Ba$_{3}$Cs$_{2}$Mo$_{3}$O$_{20}$Re$_{2}$ in I4$_{1}$/a; DFT-HSE06; calculated direct gap E$_{g}$^dir 4.73 eV
2H-AlAuO$_{2}$; DFT-HSE06; calculated direct gap E$_{g}$^dir 2.64 eV; calculated electronic band gap E$_{g}$ with SOC included 1.71 eV
N$_{4}$OTa$_{2}$Ti in Cmcm; DFT-HSE06; calculated direct gap E$_{g}$^dir 2.70 eV; calculated electronic band gap E$_{g}$ with SOC included 2.64 eV; mass density 8.08 g/cm^3; energy above the lowest-energy combination of other phases 66 meV per atom
KHC$_{2}$O in P1; DFT-HSE06; calculated direct gap E$_{g}$^dir 0.71 eV
Ca$_{2}$GaO$_{6}$Sb in R-3; DFT-HSE06; calculated direct gap E$_{g}$^dir 4.41 eV; calculated electronic band gap E$_{g}$ with SOC included 4.26 eV
HfLi$_{2}$N$_{2}$ in P-3m1; DFT-HSE06; calculated direct gap E$_{g}$^dir 3.87 eV; calculated electronic band gap E$_{g}$ with SOC included 2.89 eV
Al$_{2}$As$_{4}$BeCs$_{2}$Li$_{2}$ in Ibam; r2SCAN+rVV10; calculated direct gap E$_{g}$^dir 1.71 eV
AgAlBeCdS$_{4}$ in Pc; DFT-HSE06; calculated direct gap E$_{g}$^dir 3.37 eV